Calculated properties

Task: estimate the DFT-HSE06 result for C_B-C_B in cubic BN (charge +1, spin 1/2, about Cs symmetry, nucleus: C with 3 N at 1.45 Å, part of the defect and with the most spin).
Answer: principal ¹³C hyperfine value (smallest in size) 142 MHz, principal ¹³C hyperfine value (middle in size) 142 MHz, principal ¹³C hyperfine value (largest in size) 377 MHz and core-polarization part of the isotropic ¹³C hyperfine coupling -95.2 MHz

Q: What does DFT-HSE06 give for Mg_Si-B_Si in 4H-SiC (4H polytype, charge +1, spin 1, on the quasi-cubic site of Si and the quasi-cubic site of Si, about C1 symmetry, nucleus: C with 3 Si at 1.86 to 1.87 Å and 1 Mg at 2.19 Å, 3.37 Å from the atom with the most spin)?
A: The principal ¹³C hyperfine value (smallest in size) is 2.48 MHz, the principal ¹³C hyperfine value (middle in size) is 3.80 MHz, the principal ¹³C hyperfine value (largest in size) is 64.0 MHz and the core-polarization part of the isotropic ¹³C hyperfine coupling is -23.9 MHz.

Task: estimate the DFT-HSE06 result for Ge on C's site next to Mg on C's site in C (Fd-3m) (charge -1, spin 1/2, about Cs symmetry, nucleus: C with 2 C at 1.44 Å, 1 Mg at 1.81 Å and 1 Ge at 2.01 Å, with the most spin).
Answer: principal ¹³C hyperfine value (smallest in size) 96.7 MHz, principal ¹³C hyperfine value (middle in size) 98.6 MHz, principal ¹³C hyperfine value (largest in size) 243 MHz and core-polarization part of the isotropic ¹³C hyperfine coupling -56.5 MHz